compound, symmetry, functional, atomic volume [Å³ per atom]
monoclinic CaLaFeMoO₆, P2₁, r2SCAN+U, 12
triclinic Ag₁₆Cu₈P₈TeS₃₁, P1, r2SCANh, 20